compound  space group  system  theory  surface energy [J/m2]
SnRh₂Y₃  #123  (101)-oriented surface, 9.7 Å film  PBEsol  1.5